formula & symmetry & functional & compression modulus [GPa] \\
\hline
Y4Cu2Cd3 & P2/m, No. 10 & DFT (r2SCAN) & 62 \\